First-principles data

Calculations on trigonal BiInWSe$_{5}$ (space group P$\bar{3}$, #147) with r2SCAN+rVV10 yield a formation energy of -0.5 eV/atom.
With r2SCAN+rVV10, we obtain for monoclinic ZrVSbO$_{7}$ (space group P2$_{1}$/m, #11) a density of 4.37 g/cm³, an energy above competing phases of -1 meV/atom and a cohesive energy of 5.91 eV/atom.
Calculations on YFe2BeSi (space group I4mm) with r2SCAN yield a bulk modulus of 115 GPa.
With r2SCAN, we obtain for rhombohedral Li$_{2}$NiSc$_{2}$S$_{5}$ (space group R$\bar{3}$m, #166) (remark: the magnetic order is undecided) a net magnetic moment of 0.1 μB/atom.
Calculations on triclinic CuNi$_{9}$O$_{10}$ (space group P$\bar{1}$, #2) with r2SCAN+U yield a net magnetic moment of 0.1 μB/atom.
Calculations on AgBI4 (space group P-42c) with the RPA on the volume (on r2SCAN's orbitals) yield a volume by the RPA of 36.33 Å³ per atom.
With r2SCAN, we obtain for monoclinic Mg$_{2}$Sc$_{2}$O$_{5}$ (space group P2/m, #10) a formation energy of -3.4 eV/atom.
With r2SCAN+rVV10, we obtain for GeNb2O7 (space group Cm) a density of 4.75 g/cm³, an energy above competing phases of 91 meV/atom and a cohesive energy of 6.29 eV/atom.
Calculations on MnCoNi3Be2Si (space group P4/nmm) with r2SCAN yield a bulk modulus of 191 GPa.
With r2SCAN, we obtain for hexagonal Hf$_{2}$NbO$_{6}$ (space group P6$_{3}$/mmc, #194) a density of 7.71 g/cm³, an energy above competing phases of 244 meV/atom, a cohesive energy of 7.24 eV/atom and a states at Fermi level of 0.19 per eV per atom.
Calculations on hexagonal Ba$_{2}$CuO$_{2}$(BO$_{3}$) (space group P6$_{3}$/m, #176) with r2SCAN yield a density of 4.96 g/cm³, an energy above competing phases of 179 meV/atom and a cohesive energy of 5.38 eV/atom.
With r2SCAN, we obtain for rhombohedral CuScO (space group R3, #146) a formation energy of -2.1 eV/atom.